* pristine Ta(110), C atom (in C8H13Pt; bonded to 3 H and Pt, and to 2 Ta of the surface) of reacted Pt(MeCp)Me3 (split into C8H13Pt (on Ta) and CH3 (on Ta)), adsorbed at an areal density of 0.81/nm²: r2SCAN+rVV10 (remark: other products may be lower) smallest bonded C–H distance 1.10 angstrom, C-H bond length (max) 1.19 angstrom, internuclear distance of the carbon-platinum bond 2.16 angstrom, shortest C–Ta_surf bond distance 2.46 angstrom, d_max(C–Ta) to the surface 2.68 angstrom, height along the surface normal, measured from the adsorbate-free slab's topmost heavy atom 2.1 angstrom
* H/Ru(0001) (1 ML, fcc hollow), C atom (in a molecule with no bond to the surface; bonded to 3 H and N; one of 4 alike) of intact adsorbed SiMe2(NMe2)2, adsorbed at an areal density of 0.99/nm²: r2SCAN+rVV10 (remark: at best metastable, as a reacted form is lower) smallest bonded C–H distance 1.09 angstrom, C-H bond length (max) 1.10 angstrom, internuclear distance of the carbon-nitrogen bond 1.46 angstrom, height along the surface normal, measured from the adsorbate-free slab's topmost heavy atom 3.6 angstrom
* Mo(110)-(2×1)-O (θ = 1/2, 3-fold hollow sites), C atom (in C4H10N; bonded to 2 H, N and C; one of 2 alike) of reacted Hf(NEt2)4 (split into C12H30HfN3 (on O) and C4H10N (on Mo)), adsorbed at an areal density of 0.55/nm²: r2SCAN+rVV10 (remark: other products may be lower) smallest bonded C–H distance 1.09 angstrom, C-H bond length (max) 1.10 angstrom, internuclear distance of the carbon-nitrogen bond 1.49 angstrom, C–C bond length 1.51 angstrom, height along the surface normal, measured from the adsorbate-free slab's topmost heavy atom 1.8 angstrom
* (101) face of alpha-cristobalite SiO2 carrying 4.9 hydroxyls per square nanometre as single silanols, C atom (in C2H7Cl2HfN2; bonded to 3 H and N; one of 2 alike) of the adsorbed product of the step O-HfCl3* + Me2NNH2 → O-HfCl2(NHNMe2)* + HCl (earlier: HfCl4 binds at O-H and loses Cl as HCl), adsorbed at an areal density of 0.61/nm²: r2SCAN+rVV10 (remark: the product may have lower forms) smallest bonded C–H distance 1.09 angstrom, C-H bond length (max) 1.10 angstrom, internuclear distance of the carbon-nitrogen bond 1.47 angstrom, height along the surface normal, measured from the adsorbate-free slab's topmost heavy atom 1.6 angstrom
* bare GaAs(110), C atom (bonded to 3 H and N; C-N 1.45 Å; one of 6 alike) of intact adsorbed Sn(NMe2)4, coverage 0.74 per nm²: r2SCAN+rVV10 (remark: partly dissociated, with a bond stretched by over 18%) smallest bonded C–H distance 1.09 angstrom, C-H bond length (max) 1.10 angstrom, height along the surface normal, measured from the adsorbate-free slab's topmost heavy atom 5.0 angstrom
* adsorbate-free β-Ga2O3(010), C atom (in C2H5; bonded to 3 H and C) of reacted GaEt3 (split into C4H10Ga (on O) and C2H5 (on Ga)), adsorbed at an areal density of 0.73/nm²: r2SCAN+rVV10 (remark: the surface is metastable, as it has a lower form; other products may be lower) smallest bonded C–H distance 1.09 angstrom, C-H bond length (max) 1.11 angstrom, C–C bond length 1.53 angstrom, height along the surface normal, measured from the adsorbate-free slab's topmost heavy atom 2.0 angstrom
* hydroxylated (0001)-oriented α-Al2O3 slab with 5.1 singly coordinated and 5.1 bridging OH groups per nm², C atom (in C9H24HfN3; bonded to 3 H and N; one of 3 alike) of the adsorbed product of the step O-H* + Hf(NEtMe)4 → O-Hf(NEtMe)3* + HNEtMe, adsorbed at an areal density of 0.73/nm²: r2SCAN+rVV10 (remark: the product may have lower forms) smallest bonded C–H distance 1.09 angstrom, C-H bond length (max) 1.10 angstrom, internuclear distance of the carbon-nitrogen bond 1.45 angstrom, height along the surface normal, measured from the adsorbate-free slab's topmost heavy atom 2.8 angstrom